Crystal & Space group & Theory & Result \\
\hline
Li4GaTaO6 & C2 & DFT-r2SCAN & hole effective mass at 2° from the c* axis 1.5 m_e; m_h* (2° from a) 3.6 m_e; b-axis hole effective mass 8.4 m_e \\
BaLa4Ti4O15 & P-3c1 & DFT-r2SCAN & effective mass of holes in the a–b plane 4.2 m_e; hole mass parallel to the c-axis 1.8 m_e \\
Tl3BiF6 & C2/m & DFT-r2SCAN & hole effective mass at 2° from the c* axis 0.63 m_e; m_h* (2° from a) 0.74 m_e; b-axis hole effective mass 1.0 m_e \\
Li2BaGeTe4 & I-42m, No. 121 & r2SCAN+rVV10 & effective mass of holes in the a–b plane 0.46 m_e; hole mass parallel to the c-axis 1.0 m_e \\
PbCrPa2O8 & Cmmm & DFT-r2SCAN & hole mass parallel to the c-axis 0.59 m_e; b-axis hole effective mass 1.2 m_e; hole mass along the a-axis 2.9 m_e \\
Rb5KBr6 & C2/m, No. 12 & r2SCAN+rVV10 & b-axis hole effective mass 3.1 m_e; m*_h (4° off [101]) 3.1 m_e; m*_h (4° off [10−1]) 3.2 m_e \\
Fr5O6At & C2/m & r2SCAN+rVV10 & m*_h (9° off [101]) 3.5 m_e; m*_h (12° off [10−1]) 7.0 m_e; b-axis hole effective mass 19 m_e \\
ZnInF5 & C2/c & DFT-r2SCAN & m_h* (5° from c) 1.4 m_e; m_h at 5° to the (100) plane normal 2.5 m_e; b-axis hole effective mass 10 m_e \\
Na6CrCl8 & I4/mmm, No. 139 & r2SCAN+U & effective mass of holes in the a–b plane 13 m_e; hole mass parallel to the c-axis 6.0 m_e \\
C12H14Cl2N4Pd2 & P2_1/c, No. 14 & r2SCAN+rVV10 & m_h at 5° to the (100) plane normal 2.6 m_e; m_h* (5° from c) 10 m_e \\
Cs3K3CaBr8 & R-3m, No. 166 & r2SCAN+rVV10 & effective mass of holes in the a–b plane 7.4 m_e; hole mass parallel to the c-axis 5.4 m_e \\
Ca2AmNbO6 & Pc, No. 7 & DFT-r2SCAN & m_h* (10° from a) 12 m_e; hole effective mass at 10° from the c* axis 20 m_e; b-axis hole effective mass 21 m_e \\
Be3(PO4)2·2H2O & C2/c, No. 15 & DFT-r2SCAN & b-axis hole effective mass 5.2 m_e; hole effective mass at 16° from the c* axis 12 m_e; m_h* (16° from a) 24 m_e \\
CaMgO2 & Pmmn & DFT-r2SCAN & b-axis hole effective mass 1.0 m_e; hole mass parallel to the c-axis 1.9 m_e; hole mass along the a-axis 2.9 m_e \\
KScHBP2O9 & P-1, No. 2 & DFT-r2SCAN & m_h* (3° from a) 5.2 m_e; m*_h (13° off [01−1]) 7.3 m_e; m*_h (14° off [011]) 26 m_e \\
Li4Pu3AsS8 & R-3m, No. 166 & DFT-r2SCAN & effective mass of holes in the a–b plane 39 m_e \\